Computed values

With MACE-MPA-0+D3(BJ) (machine-learned potential), we obtain for LuSbI6 (C2, no. 5) an atomic volume of 40.6 Å^3/atom.
Calculations on Mo3Cu (Pm-3n, no. 223) with GGA-PBEsol yield a density of states N(E) averaged over approximately EF ± 0.4 eV of 0.838 states/eV per atom, a GH of 109.2 GPa, a Hill Young's modulus EH of 287.4 GPa, a second-order elastic constant C11 of 483.9 GPa, a second-order elastic constant C12 of 147.1 GPa and a second-order elastic constant C44 of 81.18 GPa.
Calculations on neutral Se on the S site (SeS) (site 1 of 3) in Cd6S5Se (R3, no. 146) (24-atom cell, from the pure elements) with rev-vdW-DF2 (remark: doubtful: it includes the strain energy of another functional's geometry) yield an energy of formation of 0.34 eV.
Calculations on substitutional Au on the Pt site (AuPt) (next to 6 Te) in mitrofanovite Pt3Te4 (1 in 12) with MACE-MPA-0 (machine-learned potential) yield a substitution energy of 1.16 eV.
Calculations on Mn9Si2Ge (P-3m1) with r²SCAN yield a calculated energy gap of 0.00 eV.
With OFR2, we obtain for Pd3Cu3Au2 (Cmmm, no. 65) (remark: doubtful: it includes the strain energy of another functional's geometry) a formation enthalpy of -0.10 eV atom⁻¹.
With PET-OMat-S (machine-learned potential), we obtain for substitutional Cd on the Mg site (CdMg) in MgLa2N2 (I4/mmm, no. 139) (1 in 5) a substitution energy of 0.29 eV.
Calculations on RbNaCdO2 (C2/c, no. 15) with r²SCAN+D3(BJ)-ATM yield a directionally averaged hole effective mass (harmonic mean) of 1.395 mₑ.
Calculations on Fe13Sn2Ge (P4/mmm, no. 123) with PET-OMat-S (machine-learned potential) yield a GH of 50.56 GPa, a Hill Young's modulus EH of 132.8 GPa, a Γ-point frequency of the computational cell's topmost phonon branch of 290.9 cm-1, an enthalpy of mixing ΔH_mix from the Pm-3m end members Fe13Ge3 and Fe13Sn3 of 6.858 meV per atom, a Poisson's ratio (Hill) of 0.314 and a vL (polycrystal) of 4.683 km s⁻¹.
With BEEF-vdW, we obtain for a neutral B interstitial in Pt5Cu6 (P1) (33-atom cell, Pt-rich) (remark: doubtful: it includes the strain energy of another functional's geometry) an energy of formation of 0.79 eV.
With GGA-PBEsol, we obtain for neutral Sr on the In site (SrIn) in SrMgIn2Al (I-4m2, no. 119) (25-atom cell) a density of states N(E) averaged over approximately EF ± 0.4 eV of 0.377 states/eV per atom.
Calculations on a neutral Cu interstitial defect (Cu_i) in Cd10SSe5Te4 (P1, no. 1) (40-atom cell, from the pure elements) with N12 (remark: doubtful: it includes the strain energy of another functional's geometry) yield an energy of formation of 1.31 eV.
With r²SCAN+SOC, we obtain for substitutional Na on the Ge site (NaGe) (site 1 of 2) in Pt2Ge (P31m, no. 157) (1 in 9) a density of states N(E) averaged over approximately EF ± 0.4 eV of 0.392 states/eV per atom.
With GGA-PBEsol, we obtain for a magnesium metavanadate(001) slab (C2/c, no. 15) (8.1 Å film) a VBM depth below vacuum of 8.18 eV.
Calculations on a Nb3V5(100) slab (Cmmm, no. 65) (7.8 Å film) with r²SCAN+D3(BJ)-ATM yield a surface energy γ of 2.76 J m-2.
Calculations on a neutral vacancy on the N sublattice (v_N) in RbVN2 (Fd-3m, no. 227) (32-atom cell, from the pure elements) with r²SCAN yield an energy of formation of 2.81 eV.